DFT results

RPBE gives the (20-1) surface of Y3RhGa3 (space group C2/m) a hydrogen adsorption energy calculated with the RPBE functional of -0.49 eV, a DFT-RPBE NH2 adsorption energy of -0.98 eV and a ΔE(*H) − ΔE(*NH2) (GGA-RPBE) of 0.49 eV.